Calculated properties

| Crystal | Space group | Case | Theory | Remark | Magnetization M [μB per atom] |
|---|---|---|---|---|---|
| orthorhombic Fe3MnB4 | Pmm2, No. 25 | - | r2SCAN | - | 1.04 |
| cubic DyMg3 | Fm-3m, No. 225 | - | LDA | not the ground state | 1.16 |
| tetragonal In2Ni2Co2CdMg | P-4m2, No. 115 | at 2 gigapascals | r2SCAN | - | 0.35 |
| CoGaGe | P4/nmm | +2.4% biaxial strain in the (001) plane, other dimensions held | PBEsol | - | 0.18 |
| Cu2Co3 | Fmmm | at 5 GPa | PBEsol | - | 0.97 |
| hexagonal NiPdBa2Sb2 | P-6m2, No. 187 | -1.2% (0001) biaxial strain | v2-sregTM | - | 0.05 |
| rhombohedral CrRbSe2 | R-3m, No. 166 | moments alternating up-down-up-down | optPBE-vdW | - | 0.00 |
| tetragonal MnTl2F5 | P4/mmm, No. 123 | - | rSCAN | - | 0.50 |
| double perovskite CoFeLa2O6 | R-3, No. 148 | uniaxial strain ε = -0.75% along [0001] | PBEsol | - | 0.50 |
| hexagonal FeSe | P6_3/mmc, No. 194 | - | PBEsol+SOC | not the ground state | 1.17 |
| orthorhombic PtCoMn2 | Cmmm, No. 65 | keeping the Mn2CoNi lattice | LDA | doubtful | 0.00 |
| tetragonal Pt2CoSc3 | P4/mmm, No. 123 | at 4 gigapascals | PBEsol+SOC | doubtful | 0.06 |
| GdNiSi | I41md | - | PBEsol | - | 2.39 |
| hexagonal MnO | P6_3mc, No. 186 | - | HSE06 | - | 2.50 |
| tetragonal CrNbF6 | P4/mmm, No. 123 | - | vdW-DF-cx | - | 0.50 |
| cubic Ni3Si | Fm-3m, No. 225 | keeping the Mn3Si lattice | r2SCAN | - | 0.00 |